compound & symmetry & case & theory & remark & maximum atomic displacement in the host lattice [Å] \\
\hline
SrMgIrO6 & P312 & neutral Sr interstitial, 27-atom cell & DFT-r2SCAN & - & 0.326 \\
Li$_{2}$MoOF$_{5}$ & Cm & neutral interstitial fluorine, calculated in a cell of 27 atoms & DFT-r2SCAN & - & 1.443 \\
SrSbAsO$_{6}$ & P312 & neutral fluorine interstitial, calculated in a cell of 27 atoms & DFT-HSE06 & - & 0.295 \\
SrMn$_{2}$F$_{6}$ & P-31m & neutral interstitial fluorine, calculated in a cell of 27 atoms & DFT-r2SCAN & - & 1.418 \\
Sc$_{4}$VRu$_{5}$ & P4/mmm & neutral scandium on the ruthenium site (site 2 of 3), calculated in a cell of 40 atoms & DFT-r2SCAN & - & 0.117 \\
InGa$_{6}$P$_{3}$Sb$_{4}$ & Cm & neutral interstitial indium, calculated in a cell of 42 atoms & DFT-r2SCAN & doubtful: a label or description may not fit the structure that was computed & 2.692 \\
Ga$_{4}$Al$_{4}$P$_{5}$As$_{3}$ & Pmm2 & neutral interstitial arsenic, calculated in a cell of 32 atoms & DFT-r2SCAN & doubtful: the cell, or its vacuum, may be too small for this result & 1.303 \\
PtPd3In4 & R-3m & neutral H interstitial, 32-atom cell & DFT-r2SCAN & - & 0.109 \\
MgLaPt$_{4}$Al$_{2}$ & R-3m & neutral interstitial platinum, calculated in a cell of 32 atoms & DFT-r2SCAN & - & 0.376 \\
Hf$_{2}$Zr$_{2}$S$_{7}$Se & P3m1 & neutral interstitial hafnium, calculated in a cell of 48 atoms & r²SCAN+D3(BJ) & - & 0.137 \\
Zr$_{6}$IrSb$_{2}$ & P31m & neutral antimony on the zirconium site (14-fold site), calculated in a cell of 27 atoms & DFT-r2SCAN & - & 0.190 \\
sodium hexafluorostannate(IV) & P4$_{2}$/mnm & neutral interstitial sodium, calculated in a cell of 36 atoms & DFT-r2SCAN & - & 0.378 \\